DFT results

Task: estimate the DFT-PBEsol result for MoCr2Al (Fm-3m).
Answer: average volume per atom 13.3 Å³/atom

Task: estimate the DFT-PBEsol result for Pb3GeO4 (I4mm) (remark: doubtful: it relaxed to a cell whose proportions differ from the given one's by over 8%).
Answer: average volume per atom 18.3 Å³/atom